Q: What does HSE06 on r2SCAN geometries give for an extra Ru atom in borophosphosilicate glass with 3 B and 2 P per 14 Si (q = -1 e, Fermi level in mid-gap, arithmetic mean over the global-minimum sites of the cells) (remark: not checked against measurements; the glass is a bond-switching model)?
A: The solution energy relative to a free Ru atom is -0.03 eV.

Task: estimate the r2SCAN on r2SCAN+rVV10 geometries result for one Ne atom in hydrogenated amorphous silicon carbonitride (SiCN:H) with 39% H (modelled as Si36N22C28H54) (at one cell's lowest site, centred 2.72 Å from the nearest atom of the undisturbed glass, closest contact Ne to H 2.73 Å) (remark: not checked against measurements; the glass is a bond-switching model).
Answer: dissolution energy (referenced to the free gas, negative if favorable) -0.05 eV

Q: What does r2SCAN on r2SCAN+rVV10 geometries give for one He atom in amorphous sp²-BN (lowest-energy site in one cell, centered 3.08 Å from the nearest atom of the pristine glass, shortest contact He–B 3.08 Å) (remark: not checked against measurements; the glass is a bond-switching model)?
A: The dissolution energy (referenced to the free gas, negative if favorable) is -0.01 eV.

Q: What does DFT-r2SCAN give for an extra Cu atom in porous organosilicate glass (SiCOH) with two methyl groups to three Si (charge 0, mean over cells' lowest sites) (remark: not checked against measurements; the glass is a bond-switching model)?
A: The heat of solution relative to bulk Cu is 3.48 eV and the solution energy relative to a free Cu atom is -0.42 eV.

Q: What does RPBE on r2SCAN geometries give for W on Ni's site in NiAl (space group Pm-3m) (rich limits set by the pure elements or spontaneous vacancies, ignoring other compounds) (remark: not checked against measurements)?
A: The dissolution energy of W from bulk W (Ni-rich) is 2.48 eV and the dissolution energy of W from bulk W (Al-rich) is 1.44 eV.

Task: estimate the r2SCAN+rVV10 on r2SCAN geometries result for an extra Ba atom in organosilicate glass (SiCOH) with two methyl groups to three Si (charge +2, Fermi level at mid-gap, mean over cells' lowest sites) (remark: not checked against measurements; the glass is a bond-switching model).
Answer: heat of solution relative to bulk Ba -2.21 eV and solution energy relative to a free Ba atom -4.41 eV

Q: What does rev-vdW-DF2 on r2SCAN+rVV10 geometries give for one N2 molecule in HfSiO4 (amorphous) (lowest-energy site in one cell, centered 2.59 Å from the nearest atom of the pristine glass, shortest contact N–O 2.65 Å) (remark: not checked against measurements; a learned potential made the glass)?
A: The dissolution energy (referenced to the free gas, negative if favorable) is 0.08 eV.

Q: What does HSE06 on r2SCAN geometries give for an interstitial La atom in fluorinated silicate glass (SiOF) containing 7% F (q = +1 e, Fermi level in mid-gap, arithmetic mean over the global-minimum sites of the cells) (remark: not checked against measurements; the glass is a bond-switching model)?
A: The solution energy relative to a free La atom is -5.49 eV.

Q: What does RPBE on rescaled r2SCAN geometries give for H trapped at a vacancy of Al in AuAl2 (space group Fm-3m) (H next to 1 Au and 1 Al, including the vacancy's formation, H taken from H2 gas, removed Al referred to the pure element) (remark: not checked against measurements)?
A: The heat of solution without zero-point correction is 1.99 eV and the energy of solution corrected for zero-point vibrations using r2SCAN frequencies is 2.02 eV.

Q: What does rev-vdW-DF2 on r2SCAN+rVV10 geometries give for one Kr atom in hydrogenated amorphous silicon carbide (SiC:H) with 42% H (modelled as Si40C44H60) (at one cell's lowest site, centred 1.64 Å from the nearest atom of the undisturbed glass, closest contact Kr to H 2.37 Å) (remark: not checked against measurements; the glass is a bond-switching model)?
A: The dissolution energy (referenced to the free gas, negative if favorable) is 0.75 eV.

Task: estimate the DFT-r2SCAN result for an extra Cu atom in amorphous LaAlO3 (charge -1, Fermi level at mid-gap, mean over cells' lowest sites) (remark: not checked against measurements; a learned potential made the glass).
Answer: heat of solution relative to bulk Cu 3.30 eV and solution energy relative to a free Cu atom -0.60 eV

Task: estimate the optB86b-vdW on r2SCAN geometries result for the point defect Hf(Cu) in CuAl2 (space group No. 140) (remark: not checked against measurements).
Answer: heat of solution of hafnium (references: bulk Hf and bulk Cu) 1.70 eV

Task: estimate the PBEsol on r2SCAN geometries result for interstitial Ru in amorphous La2Si2O7 (q = -1 e, Fermi level in mid-gap, arithmetic mean over the global-minimum sites of the cells) (remark: not checked against measurements; a learned potential made the glass).
Answer: heat of solution relative to bulk Ru 4.78 eV and solution energy relative to a free Ru atom -2.99 eV

Q: What does r2SCAN on r2SCAN+rVV10 geometries give for one Ne atom in amorphous SiO2 (at one cell's lowest site, centred 3.02 Å from the nearest atom of the undisturbed glass, closest contact Ne to O 3.04 Å) (remark: not checked against measurements; a learned potential made the glass)?
A: The dissolution energy (referenced to the free gas, negative if favorable) is -0.07 eV.

Q: What does PBEsol on r2SCAN geometries give for an extra In atom in amorphous Si2N2O (charge +2, Fermi level at mid-gap, mean over cells' lowest sites) (remark: not checked against measurements; a learned potential made the glass; the guest binds to a flaw of the glass in some cells; this method may prefer other sites)?
A: The heat of solution relative to bulk In is 2.98 eV and the solution energy relative to a free In atom is 0.26 eV.

Task: estimate the DD-PBE0 on r2SCAN geometries result for interstitial Bi in a-SiCN:H with 39 at.% H (q = +3 e, Fermi level in mid-gap, arithmetic mean over the global-minimum sites of the cells) (remark: not checked against measurements; the glass is a bond-switching model; the glass settled further in some cells).
Answer: solution energy relative to a free Bi atom 4.29 eV

Q: What does r2SCAN+rVV10 on r2SCAN geometries give for interstitial Ir in a-SiN:H with 20 at.% H (q = +2 e, Fermi level in mid-gap, arithmetic mean over the global-minimum sites of the cells) (remark: not checked against measurements; the glass is a bond-switching model; charge or spin leaves the guest in some cells; the glass settled further in some cells)?
A: The heat of solution relative to bulk Ir is 4.15 eV and the solution energy relative to a free Ir atom is -3.43 eV.

Task: estimate the optB86b-vdW on r2SCAN geometries result for the point defect Co(N) in TaN (space group No. 187) (rich limits from the elemental reference phases or the onset of spontaneous vacancy formation, neglecting secondary compound phases) (remark: not checked against measurements).
Answer: dissolution energy of Co from bulk Co (Ta-rich) 5.24 eV and dissolution energy of Co from bulk Co (N-rich) 7.91 eV

Task: estimate the rev-vdW-DF2 on r2SCAN+rVV10 geometries result for one Ar atom in amorphous Al2SiO5 (at one cell's lowest site, centred 2.91 Å from the nearest atom of the undisturbed glass, closest contact Ar to O 3.00 Å) (remark: not checked against measurements; a learned potential made the glass; bonds of the glass change).
Answer: dissolution energy (referenced to the free gas, negative if favorable) -0.15 eV

Task: estimate the DFT-r2SCAN result for an extra Cd atom in OSG (SiCOH) in which one quarter of the bridges are CH2 (q = +2 e, Fermi level in mid-gap, arithmetic mean over the global-minimum sites of the cells) (remark: not checked against measurements; the glass is a bond-switching model).
Answer: heat of solution relative to bulk Cd 4.15 eV and solution energy relative to a free Cd atom 3.08 eV

Task: estimate the DFT-r2SCAN result for interstitial Mo in W2C (space group P-31m) (remark: not checked against measurements).
Answer: heat of solution of Mo from bulk molybdenum 5.87 eV

Task: estimate the PBEsol on r2SCAN geometries result for the point defect Ni(N) in Mo2N (space group No. 141) (rich limits from the elemental reference phases or the onset of spontaneous vacancy formation, neglecting secondary compound phases) (remark: not checked against measurements; the host's order may not be its lowest; the perfect host can distort, which makes this less sure).
Answer: dissolution energy of Ni from bulk Ni (Mo-rich) 3.52 eV and dissolution energy of Ni from bulk Ni (N-rich) 4.12 eV

Q: What does HSE06 on r2SCAN geometries give for interstitial Sb in amorphous Al2O3 (q = +2 e, Fermi level in mid-gap, arithmetic mean over the global-minimum sites of the cells) (remark: not checked against measurements; a learned potential made the glass)?
A: The solution energy relative to a free Sb atom is 0.46 eV.

Task: estimate the rev-vdW-DF2 on r2SCAN+rVV10 geometries result for one Ar atom in Si4O5N2 (amorphous) (lowest-energy site in one cell, centered 2.66 Å from the nearest atom of the pristine glass, shortest contact Ar–O 2.81 Å) (remark: not checked against measurements; a learned potential made the glass).
Answer: dissolution energy (referenced to the free gas, negative if favorable) 0.08 eV